DFT results

Compound, Symmetry, Case, Functional, Remark, Isotropic ¹³C hyperfine coupling constant [MHz], "Dipolar part of the ¹³C hyperfine interaction, (A∥ − A_iso)/2 [MHz]", Spin density integrated over the atom's Voronoi cell [electrons], net s-electron spin within the atom's projector augmented-wave sphere [electrons], Spin-up minus spin-down p occupation in the atom's PAW sphere [electrons]
4H-SiC, "P63mc, hexagonal", "H(i)–H(i) pair, 4H polytype, charge -1, spin 1/2, about C1 symmetry, nucleus: C with 4 Si at 1.86 to 1.90 Å and 1 H at 2.00 Å, 2.0 Å from the atom with the most spin", HSE06 hybrid DFT, this charge is never the stable one, 23.2, 6.08, 0.056, 0.004, 0.028